According to PBEsol, TiTa (P4/mmm, no. 123) has an average volume per atom of 17.3 Å^3/atom.